DFT results

- bare (010) surface plane of NiSi (Pnma indexing, shortest cell edge along b), HfCl4 adsorbed on a full inhibitor layer of butanethiol (bound by BuSH → C4H9S* + H*; 4.4 per nm²), less one molecule per cell,, surface cell area 1.13 nm²: r2SCAN+rVV10 (remark: the reference layer relaxed to a lower form; the slab has a lower form) d_min(Cl_molecule–Ni_surface) 2.42 Å, closest Hf···H contact, Hf of the molecule to H of an inhibitor 2.07 Å, closest Hf···S contact, Hf of the molecule to S of an inhibitor 2.74 Å, height of the precursor's Hf relative to the undisturbed layer's topmost non-H atom -1.9 Å, adsorbate net charge from Bader analysis -0.17 e